{"compound": "reaction Hf(MeCp)2(NH2)* → Hf(MeCp)2(NH)* + H* on Hf/N-terminated HfN(100)", "method": "RPBE//rev-vdW-DF2", "remark": "this method puts whole depositions too far uphill; an adsorbate's ring lies on the surface, and has nearly left its metal", "reaction energy with each species adsorbed separately [eV]": -0.55}
{"compound": "surface reaction SiF₃CH₃_ads → SiF₂CH₃_ads + F_ads on tetragonal MoSi₂(110) terminated by both Mo and Si atoms", "method": "optB88-vdW//rev-vdW-DF2", "remark": "not checked against measurements", "reaction energy with each species adsorbed separately [eV]": -0.05}
{"compound": "surface reaction CH₂NH* → CH₂* + NH* on the Si termination of HfSi(210) indexed with b < c < a", "method": "optB88-vdW//rev-vdW-DF2", "remark": "not checked against measurements", "reaction energy with each species adsorbed separately [eV]": -1.07}
{"compound": "reaction SiH₃Cl* → SiH₃* + Cl* on Si-terminated PtSi(011) (axes b < a < c) precovered with 17.7 Pt per nm²", "system": "1.58 nm² cell", "method": "optB88-vdW//rev-vdW-DF2", "remark": "not checked against measurements; an adsorbed state may be short-lived; it may split as it lands; a bond is so stretched that an adsorbate may be little more than its pieces", "reaction energy with each species adsorbed separately [eV]": -1.08}
{"compound": "Ni(CO)₄* → Ni(CO)₃* + CO* on Al-terminated Ni₂Al₃(101̄1)", "method": "optB88-vdW//rev-vdW-DF2", "remark": "this method puts whole depositions too far uphill; a bond is so stretched that an adsorbate may be little more than its pieces", "reaction energy with each species adsorbed separately [eV]": -0.61}
{"compound": "dimerized Si₀.₅Ge₀.₅(100)-(2×1) with all dimer atoms singly capped by hydrogen", "system": "etch step H(g) → H (on the site's neighbour Si), with none of the surface's bonds parted (the first reaction of H• near the Si-Si back bond of (*Si)2SiH2; once the site has reacted with 1 H2), near the site: one Si that starts bonded to Si at 2.35, Si at 2.36, Si at 2.39 and Ge at 2.41 Å, 1.22 nm² cell", "method": "r²SCAN+rVV10", "remark": "not checked against measurements; one random arrangement of the alloy", "product energy relative to the separated reactants [eV]": -0.80}
{"compound": "otherwise clean Ge(001)-2×1", "system": "reaction NH2* → NH* + H* (decomposition of an adsorbed fragment; the group's H moves to a surface Ge atom that is two bonds from its site, and its N atom bonds to a surface Ge atom that is bonded to its site) at neighbouring atoms of two dimers in one row (Ge-NH2 and Ge-H), 2.56 nm² cell", "method": "r²SCAN+rVV10", "remark": "not checked against measurements", "reaction energy into the product at the optimal site identified [eV]": 0.28}
{"compound": "reaction SiCl₄* → SiCl₃* + Cl* on Si-terminated NiSi₂(111) precovered with 3.5 CH₃ per nm²", "system": "1.15 nm² cell", "method": "RPBE//rev-vdW-DF2", "remark": "not checked against measurements", "reaction energy with each species adsorbed separately [eV]": -0.40}
{"compound": "dissociation of adsorbed CH₃CH₂OH into CH₂CH₂OH* and H* on Rh(111) bearing 1.3 hexafluoroacetylacetonate per nm²", "system": "1.57 nm² cell, hfac: hexafluoroacetylacetonate", "method": "r²SCAN+rVV10//rev-vdW-DF2", "remark": "not checked against measurements; the slab's lower magnetic state isn't used", "reaction energy with each species adsorbed separately [eV]": 0.01}
{"compound": "bare GaSb(110)", "system": "etch step (*Sb)2(*SbF)GaF → the surface without it + GaF(g) (GaF leaving; once the site has reacted with 1 F2), 1.58 nm² cell", "method": "HSE06-D3(BJ)//r²SCAN+rVV10", "remark": "not checked against measurements; it's only for a move to another site", "reaction energy with the products still adsorbed [eV]": 0.98}
{"compound": "bare Al(111) surface", "system": "reaction Cl* + AlMe2* → AlMe2Cl (ligand's removal by a reducing agent's fragment; following AlMe2Cl → AlMe2* + Cl*; the grafted Al is bonded to two Al of the surface), 1.10 nm² cell", "method": "rev-vdW-DF2//r²SCAN+rVV10", "remark": "not checked against measurements", "reaction energy including product desorption [eV]": 0.53, "ΔE_r to the adsorbed product state, prior to desorption [eV]": -0.37, "product desorption energy [eV]": 0.90}
{"compound": "the reaction HCHO* → HCO* + H* on Al-terminated D023-ZrAl3(110)", "method": "rev-vdW-DF2", "remark": "not checked against measurements", "reaction energy with each species adsorbed separately [eV]": 0.35}
{"compound": "surface reaction CH₃CO_ads → CH₂CO_ads + H_ads on RuAl(110), Al/Ru termination", "method": "optB88-vdW//rev-vdW-DF2", "remark": "not checked against measurements", "reaction energy with each species adsorbed separately [eV]": 0.10}
{"compound": "OH-terminated amorphous SiO₂ (4.1 OH nm⁻²)", "system": "reaction O-H* + O-La(OH)2* → (O)2La(OH)* + H2O (condensation; following O-H* + LaCp3 → O-La(C5H5)2* + CpH and then O-La(C5H5)2* + H2O → O-La(C5H5)(OH)* + CpH and then O-La(C5H5)(OH)* + H2O → O-La(OH)2* + CpH; the grafted La is bonded to two O and three OH of the surface), 1.45 nm² cell", "method": "r²SCAN+rVV10", "remark": "not checked against measurements; one patch of a glass that a learned potential made; other bonds change too; the initial surface has a lower form", "energy of the separated products relative to the initial state [eV]": 0.42, "energy change to the adsorbed products, before desorption [eV]": -0.52}
{"compound": "the reaction N(CH3)3* → CH3N(CH2)CH3* + H* on Al/Cu-terminated η2-CuAl(001) (axes b < c < a)", "method": "rev-vdW-DF2", "remark": "not checked against measurements", "reaction energy with each species adsorbed separately [eV]": -0.05}
{"compound": "bare bixbyite-type Y₂O₃(111)", "system": "ligand transfer O* + BBr3 → O-BBr2* + Br*, which hands Br to a top Y atom (originally bonded to 5 O), 1.94 nm² cell", "method": "HSE06-D3(BJ)//r²SCAN+rVV10", "remark": "not checked against measurements; the ligand ends on another atom", "minimum ΔE_rxn over the sites sampled (separated reactants → product) [eV]": -4.71}
{"compound": "splitting of surface-bound CH₃CHCH₂N(CH₃)CH₃ into surface-bound CH₃CHCHN(CH₃)CH₃ and one hydrogen adatom on the nickel/silicon-terminated (010) face of NiSi (b the shortest axis, c the longest)", "method": "optB88-vdW//rev-vdW-DF2", "remark": "not checked against measurements", "reaction energy with each species adsorbed separately [eV]": 0.21}
{"compound": "bare Si(100), with buckled dimers (p(2×2))", "system": "reaction SiH3(NiPr2) → SiH3* + NiPr2* (dissociative adsorption), 1.18 nm² cell", "method": "HSE06-D3(BJ)//r²SCAN+rVV10", "remark": "not checked against measurements; the path was followed in a higher electronic state", "reaction energy ΔE (separated reactants → product) [eV]": -2.47}
{"compound": "a-Si₂N₂O (1.7 NH₂ nm⁻², 3.4 OH nm⁻², 3.4 NH nm⁻²)", "system": "etch step (*NH)2(*O)Si(OH) + HF(g) → (*NH)2SiF(OH) + *OH (HF breaking the Si-O back bond), at the Si that starts bonded to O at 1.62, O at 1.66, N at 1.70 and N at 1.73 Å, whose 1.66 Å bond breaks, 1.18 nm² cell", "method": "r²SCAN+rVV10", "remark": "not checked against measurements; one patch of a glass that a learned potential made; one site of one small amorphous model; the product has a lower form; the surface is metastable, as it has a lower form", "energy change on forming the product from the separated reactants at the most favourable site identified [eV]": -0.85}
{"compound": "Al(C₂H₅)₃* + CuCl* → Al(C₂H₅)₃Cl* + Cu* on Al/Cu-terminated θ-CuAl₂(101)", "method": "RPBE//rev-vdW-DF2", "remark": "this method puts whole depositions too far uphill", "reaction energy with each species adsorbed separately [eV]": -0.05}
{"compound": "the reaction SiH2I2* → SiH2I* + I* on Si-terminated tetragonal WSi2(112) precovered with 12.9 O per nm²", "system": "1.24 nm² cell", "method": "optB88-vdW//rev-vdW-DF2", "remark": "not checked against measurements; the surface itself rearranges; it may split as it lands; may include a further rebuilding of the surface", "reaction energy with each species adsorbed separately [eV]": -0.23}
{"compound": "reaction Ni(EtCp)2* → Ni(cyclo[C(CHCH3)CHCHCHCH])(EtCp)* + H* on Al-terminated NiAl(100)", "method": "r²SCAN+rVV10//rev-vdW-DF2", "remark": "this method puts whole depositions too far uphill; a bond is so stretched that an adsorbate may be little more than its pieces", "reaction energy with each species adsorbed separately [eV]": -3.27}
{"compound": "Ta(NH)I₄* + HI* formation from Ta(HI)(NH)I₄* on the (101̄1) plane of ε-TaN with a terminating N layer", "method": "RPBE//rev-vdW-DF2", "remark": "this method puts whole depositions too far uphill", "reaction energy with each species adsorbed separately [eV]": -2.91}
{"compound": "a-Hf₂Si₂O₅N₂", "system": "reaction Hf-O + NH3 → Hf-NH2 + H-O of one molecule with one Hf-O bond, mean over 3 typical bonds", "method": "r²SCAN on r²SCAN+rVV10 geometries", "remark": "the same calculation in r2SCAN+rVV10 missed its lab check on reaction energies; a learned potential made the glass; the search is unsure in glasses with a metal; at some sites the attacked bond doesn't fully break", "reaction energy ΔE referenced to the isolated molecule and the bare glass, negative if favorable [eV]": 1.44}